At the r²SCAN+rVV10 level, the etch step (*O)Si(OH)3 + H2O(g) + H2O(g) → *OH + H2O(g) + Si(OH)4(g) (H2O breaking the last Si-O back bond, with a second H2O as the proton's relay; once the site has reacted with 1 H2O) on OH-terminated α-quartz SiO2(0001) (geminal silanols, 9.7 OH/nm²) (1.44 nm² cell) (remark: this method missed its lab check on barriers; a better way to the gas may need less; a higher saddle may lie on the way) shows an overall activation barrier including desorption (largest uphill energy difference from any state to a later one) of 2.49 eV.